DFT results

We ran WC on hexagonal Ta4Pt3 (space group #191) and found that its computed band gap is 0.00 eV.

When In2NP (space group R3m) (at 8 GPa) is calculated with vdW-DF3-opt2, the density of states within about 0.2 eV of the Fermi level is 0.128 states/eV per atom.

When orthorhombic ordered Ga0.6Al0.4P0.8Sb0.2 (space group #44) is calculated with PET-OMAD-S (machine-learned potential), the shear modulus (Hill average) is 37.55 GPa, the Young's modulus (Hill average) is 96.03 GPa, the Poisson's ratio (Hill average) is 0.279, the Vickers hardness (empirical estimate) is 5.670 GPa, the longitudinal speed of sound in a polycrystal is 5.612 km/s and the transverse speed of sound in a polycrystal is 3.109 km/s.

When rhombohedral CaMoF6 (space group #166) (with the lattice vectors of SrMoF6) is calculated with r²SCAN, the magnetic moment is 0.25 μB per atom.

We ran HSE on L12 VRh3 (biaxial ε_∥ = +0.8%, (001) plane) (remark: doubtful: the average over energy may be far from the value at the Fermi level itself, and can even change the other way) and found that its density of states within about 0.2 eV of the Fermi level is 0.365 states/eV per atom.

When orthorhombic Pt5Al6 (space group #71) is calculated with GGA-PBEsol, the formation energy is -0.93 eV per atom.

When tetragonal BeAg2GeO4 (space group #82) is calculated with SevenNet-0 (machine-learned potential), the bulk modulus is 111 GPa.

We ran GGA-PBEsol on V5MnFe4 (space group P4/mmm) and found that its volume is 11.4 Å³ per atom.

We ran PET-MAD-S 1.6 (machine-learned potential) on In2Al3P2Sb3 (space group R3m) and found that its shear modulus (Hill average) is 27.67 GPa, its Young's modulus (Hill average) is 71.14 GPa, its elastic constant C11 is 94.37 GPa, its elastic constant C12 is 36.13 GPa, its elastic constant C13 is 31.65 GPa and its elastic constant C33 is 110.9 GPa.

We ran rev-vdW-DF2 on trigonal TaHf7N4 (space group #156) and found that its density of states within about 0.4 eV of the Fermi level is 0.540 states/eV per atom.

When trigonal Zr3S2Se2Te2 (space group #156) (P3m1 ordered phase, 16% dissimilar pairs) is calculated with r²SCAN+D3(BJ), the density of states within about 0.4 eV of the Fermi level is 0.457 states/eV per atom.

We ran SevenNet-l3i5 (machine-learned potential) on tetragonal BaPbRhGe2 (space group #107) and found that its formation energy is -0.44 eV per atom.